Simulation summary

## single Ti-for-Mo substitution 1.2 Å deep in the Si-terminated (10-11) slab of hexagonal MoSi2
RPBE on rescaled rev-vdW-DF2 geometries results
remark: the same calculation in rev-vdW-DF2 missed its lab check on pure metals
formation energy of substitutional Ti on the Mo site (referenced to the elemental solids): -0.14 eV
segregation energy E_seg with respect to the same type of site at a depth of 4.6 Å (negative if this site is favoured): 0.08 eV

## As substituting for one Si atom at a depth of 0.5 Å in Si/Ti-terminated C54-TiSi2(131), axes a < b < c
BEEF-vdW on rescaled rev-vdW-DF2 geometries results
remark: the same calculation in rev-vdW-DF2 missed its lab check on pure metals
formation energy of substitutional As at the Si site relative to AsH3(g) − 3/2 H2(g) and Si(s): -1.02 eV
segregation energy E_seg with respect to the same type of site at a depth of 4.6 Å (negative if this site is favoured): -0.39 eV

## Cl_Ni defect 0.5 Å beneath the Ni/Si-terminated (111) surface of NiSi, axes b < a < c, Cl relaxes off the site
RPBE on rescaled rev-vdW-DF2 geometries results
remark: the same calculation in rev-vdW-DF2 missed its lab check on pure metals; metastable, as the impurity lies lower away from the site
formation energy of substitutional Cl on the Ni site, with μ_Cl from gas-phase HCl − ½ H2 and μ_Ni from ferromagnetic bulk Ni: 0.92 eV

## Rh(110) with one Rh atom 5.2 Å below the surface replaced by O, O relaxes off the site
r2SCAN+rVV10 on rescaled rev-vdW-DF2 geometries results
remark: the same calculation in rev-vdW-DF2 missed its lab check on pure metals
E_sub (O from H2O(g) − H2(g), Rh to Rh(s)): 3.50 eV

## Mo(110) with one top-layer Mo atom replaced by P
r2SCAN+rVV10 on rescaled rev-vdW-DF2 geometries results
remark: the same calculation in rev-vdW-DF2 missed its lab check on pure metals
formation energy of substitutional P at the Mo site relative to PH3(g) − 3/2 H2(g) and Mo(s): -2.06 eV
segregation energy E_seg with respect to the same type of site at a depth of 4.4 Å (negative if this site is favoured): -2.05 eV

## F in place of one Ru atom 4.2 Å below the Ru(0001) surface
BEEF-vdW on rescaled rev-vdW-DF2 geometries results
remark: the same calculation in rev-vdW-DF2 missed its lab check on pure metals
E_f(F_Ru) vs. HF(g) − 0.5 H2(g) and solid Ru: 4.27 eV